{"compound": "amorphous SiO2 with 4.1 OH per nm²", "system": "O atom (in a molecule with no bond to the surface; bonded to H and C; donating an H bond to O) of intact adsorbed CF3COOH, coverage 0.69 per nm²", "method": "PBEsol ΔSCF on r2SCAN+rVV10 geometries", "remark": "its lab check passed, but had no case like this; one small patch, and a learned potential made the glass; the surface is metastable, as it has a lower form", "O 1s core ionization energy (relative to the vacuum level of the surface with no adsorbate, calibrated using one experimental peak) [eV]": 540.00, "O 1s core-level shift with respect to the substrate line [eV]": 1.84}